[r2SCAN] potassium hexafluoroarsenate (KAsF6) (R-3m, #166), self-trapped hole (STH): energy gain of the trapped state over the delocalized state = 1.40 eV, level energy relative to the VBM (E − E_VBM) = 3.85 eV, lattice distortion energy = 2.45 eV, hopping energy barrier E_hop = 0.08 eV
[r2SCAN+rVV10] In4As3P (Pmm2, #25), self-localized electron (remark: no self-trapped carrier was found): energy gain of the trapped state over the delocalized state = 0.00 eV
[r2SCAN] NaCl-type lithium hydride, self-trapped hole (STH) (remark: no self-trapped carrier was found): energy gain of the trapped state over the delocalized state = 0.00 eV
[r2SCAN] Ag2BeSiSe4 (I-4), self-trapped electron (remark: no self-trapped carrier was found): energy gain of the trapped state over the delocalized state = 0.00 eV